Formula & Symmetry & Method & Total magnetic moment per atom [Bohr magnetons per atom] \\
\hline
monoclinic Na$_{4}$Y$_{3}$VO$_{8}$ & C2/m & r2SCAN+U & 0.00 \\
Nb3Mn2Fe & P4/mmm & r²SCAN & 0.18 \\
orthorhombic Ba$_{2}$PaO$_{4}$ & Pbam & r²SCAN & 0.14 \\
orthorhombic LiNiNp$_{2}$S$_{5}$ & Cmc2$_{1}$ & r²SCAN & 0.58 \\